First-principles data

DFT (r2SCAN) run on TlTiTaO5 (Pnma) finished: calculated density = 7.34 g/cc, formation energy with respect to competing phases = 36 meV atom⁻¹, crystal binding energy relative to isolated atoms = 6.38 eV per atom
DFT (r2SCAN) run on Y3Th2Sn3 (P63/mcm) finished: calculated density = 7.51 g/cc, formation energy with respect to competing phases = 41 meV atom⁻¹, crystal binding energy relative to isolated atoms = 4.96 eV per atom, N(E_F) = 0.81 per eV per atom
r2SCAN+rVV10 run on Ni2Mn2Th5N9 (Immm) finished: calculated density = 10.50 g/cc, formation energy with respect to competing phases = 57 meV atom⁻¹, crystal binding energy relative to isolated atoms = 6.49 eV per atom, N(E_F) = 0.16 per eV per atom
DFT (r2SCAN) run on Ti2RuBi (P4/nmm) finished: calculated density = 7.57 g/cc, formation energy with respect to competing phases = 256 meV atom⁻¹, crystal binding energy relative to isolated atoms = 4.77 eV per atom, N(E_F) = 0.51 per eV per atom
r2SCAN+rVV10 run on Sc2Ge3Br6Cl6 (P-31m) finished: calculated density = 3.51 g/cc, formation energy with respect to competing phases = 28 meV atom⁻¹, crystal binding energy relative to isolated atoms = 3.65 eV per atom
r2SCAN+rVV10 run on Sc2Si9C9O4 (P3m1) finished: calculated density = 3.38 g/cc, formation energy with respect to competing phases = 74 meV atom⁻¹, crystal binding energy relative to isolated atoms = 6.69 eV per atom
DFT (r2SCAN) run on Ni12Zn9Sn2Ge (Pmmm) finished: calculated density = 9.05 g/cc, formation energy with respect to competing phases = 39 meV atom⁻¹, crystal binding energy relative to isolated atoms = 3.52 eV per atom, N(E_F) = 0.51 per eV per atom
revTPSS run on MgNi14In4SbN4 (P21/m) finished: calculated density = 8.68 g/cc, N(E_F) = 0.37 per eV per atom
r2SCAN+rVV10 run on AlTi4Ge2AsO16 (Cmmm) finished: calculated density = 4.93 g/cc, formation energy with respect to competing phases = 16 meV atom⁻¹, crystal binding energy relative to isolated atoms = 6.05 eV per atom
DFT (r2SCAN) run on Na3Sr2Ca2In3O10 (C2/m) finished: calculated density = 5.08 g/cc, formation energy with respect to competing phases = 27 meV atom⁻¹, crystal binding energy relative to isolated atoms = 4.66 eV per atom
DFT (r2SCAN) run on TlIn3Ge4O14 (R-3m) finished: calculated density = 7.54 g/cc, formation energy with respect to competing phases = 1 meV atom⁻¹, crystal binding energy relative to isolated atoms = 4.65 eV per atom
r2SCAN+D4 run on HfMo6S14I4Br2Cl6 (C2) finished: calculated density = 3.91 g/cc, formation energy with respect to competing phases = 25 meV atom⁻¹
B3LYP run on Bi7AlSi8O28 (C2) finished: calculated density = 6.02 g/cc, formation energy with respect to competing phases = 81 meV atom⁻¹
DFT (r2SCAN) run on RbCu(SH)2 (C2) finished: calculated density = 2.59 g/cc, formation energy with respect to competing phases = 44 meV atom⁻¹, crystal binding energy relative to isolated atoms = 3.06 eV per atom
r2SCAN+U run on RbBaBiF6 (Cm) finished: calculated density = 5.40 g/cc, formation energy with respect to competing phases = 26 meV atom⁻¹
DFT (r2SCAN) run on NaGaSi2O6 (P43212) finished: calculated density = 3.09 g/cc, formation energy with respect to competing phases = 34 meV atom⁻¹, crystal binding energy relative to isolated atoms = 5.69 eV per atom
DFT (r2SCAN) run on CsLa3SnTe3 (P21/m) finished: calculated density = 5.50 g/cc, formation energy with respect to competing phases = 14 meV atom⁻¹, crystal binding energy relative to isolated atoms = 4.41 eV per atom
DFT (PBEsol) run on RbLaO(CO3) (P-6m2) finished: calculated density = 4.46 g/cc, formation energy with respect to competing phases = 62 meV atom⁻¹
DFT (r2SCAN) run on Pt4Au7Cd (P3m1) finished: calculated density = 18.73 g/cc, formation energy with respect to competing phases = 32 meV atom⁻¹, crystal binding energy relative to isolated atoms = 4.03 eV per atom, N(E_F) = 0.43 per eV per atom
DFT (r2SCAN) run on MoFeAs2 (Pnma) finished: calculated density = 8.14 g/cc, crystal binding energy relative to isolated atoms = 4.19 eV per atom, N(E_F) = 0.317 per eV per atom
DFT (r2SCAN) run on Mn5Ga2Ge (P4/mmm) finished: calculated density = 7.00 g/cc, formation energy with respect to competing phases = 55 meV atom⁻¹, crystal binding energy relative to isolated atoms = 3.36 eV per atom, N(E_F) = 0.41 per eV per atom
r2SCAN+rVV10 run on ordered InSb0.5As0.5 (Pna21) finished: calculated density = 5.54 g/cc, crystal binding energy relative to isolated atoms = 3.01 eV per atom
r2SCAN+rVV10 run on Mg3Cd3Te2Se4 (P-4m2) finished: calculated density = 4.60 g/cc, formation energy with respect to competing phases = 91 meV atom⁻¹, crystal binding energy relative to isolated atoms = 3.03 eV per atom
r2SCAN+U+rVV10 run on CuCrO4 (Imma) finished: calculated density = 4.27 g/cc, formation energy with respect to competing phases = 36 meV atom⁻¹